When the neutral point defect V$_{\mathrm{Ta}}$ in SrTaNO$_2$ in P4mm, no. 99 (30-atom cell, from the pure elements) is calculated with SevenNet-0 (machine-learned potential), the formation energy is 12.48 eV.
We ran DFT-HSE06 on the neutral point defect V$_{\mathrm{Y}}$ in Mg$_3$Y$_3$IrCuZn in P3, no. 143 (27-atom cell, from the pure elements) (remark: doubtful: it includes the strain energy of another functional's geometry) and found that its formation energy is 2.98 eV.
We ran vdW-DF2 on the neutral point defect Sr$_{\mathrm{i}}$ in Sr$_3$PtPd$_8$ in C2/m, no. 12 (36-atom cell, from the pure elements) (remark: doubtful: it includes the strain energy of another functional's geometry) and found that its formation energy is 3.50 eV.
We ran DFT-PBEsol on the neutral point defect V$_{\mathrm{Mo}}$ in Mg$_2$MoPd$_9$ in P4/mmm, no. 123 (48-atom cell, from the pure elements) and found that its formation energy is 1.65 eV.
We ran DFT-r2SCAN on the neutral point defect Ir$_{\mathrm{Zn}}$ in SrIrCuZn in R3m, no. 160 (32-atom cell, from the pure elements) and found that its formation energy is 0.12 eV.
We ran DFT-PBEsol on the neutral point defect V$_{\mathrm{W}}$ in WPt$_3$ in Pmmn, no. 59 (32-atom cell, W-rich) and found that its formation energy is 2.04 eV.
When the neutral point defect V$_{\mathrm{Ca}}$ (4-fold site) in Sr$_2$Ca$_3$Zn$_2$ in P$\bar{1}$, no. 2 (35-atom cell, from the pure elements) is calculated with DFT-PBEsol, the formation energy is 1.17 eV.
We ran r2SCAN+D3(BJ) on the neutral point defect V$_{\mathrm{Te}}$ (site 5 of 9) in InSb$_5$Te$_9$ in P3m1, no. 156 (45-atom cell, from the pure elements) and found that its formation energy is 1.65 eV.
When the neutral point defect H$_{\mathrm{i}}$ in RhNi in I4$_1$/amd, no. 141 (36-atom cell, Rh-rich) is calculated with DFT-r2SCAN, the formation energy is 0.23 eV.
We ran r2SCAN+SOC on the neutral point defect Ge$_{\mathrm{i}}$ in Y$_2$Pt$_4$Al$_3$Ge in P$\bar{4}$m2, no. 115 (30-atom cell, from the pure elements) (remark: doubtful: it includes the strain energy of another functional's geometry) and found that its formation energy is 2.61 eV.
We ran MACE-MPA-0 (machine-learned potential) on the neutral point defect H$_{\mathrm{i}}$ in La$_2$AsTe in R$\bar{3}$m, no. 166 (28-atom cell, from the pure elements) and found that its formation energy is -0.21 eV.
When the neutral point defect V$_{\mathrm{Pt}}$ (site 4 of 4) in Ca$_2$MgPt$_7$P$_3$ in I$\bar{4}$m2, no. 119 (26-atom cell, from the pure elements) is calculated with DFT-r2SCAN, the formation energy is 1.81 eV.
We ran optB88-vdW on the neutral point defect V$_{\mathrm{Ti}}$ (site 2 of 2) in Ti$_6$GaSi in P$\bar{6}$m2, no. 187 (24-atom cell, from the pure elements) (remark: doubtful: it includes the strain energy of another functional's geometry) and found that its formation energy is 1.53 eV.
When the neutral point defect V$_{\mathrm{N}}$ in Zr$_4$InN in P2/m, no. 10 (24-atom cell, from the pure elements) is calculated with r2SCAN+rVV10 (remark: doubtful: it includes the strain energy of another functional's geometry), the formation energy is 4.31 eV.
When the neutral point defect In$_{\mathrm{Sb}}$ (site 2 of 5) in In$_3$Al$_3$PSb$_5$ in P3m1, no. 156 (36-atom cell, from the pure elements) is calculated with DFT-PBEsol (remark: doubtful), the formation energy is 1.79 eV.
We ran DFT-r2SCAN on a neutral F interstitial in HgZnSe2 in Pmn21 (32-atom cell, from the pure elements) and found that its formation energy is -1.61 eV.